formula; space group; method; electron effective mass [m0]
TiSnBa2O6; P4mm; GLLB-SC; 0.54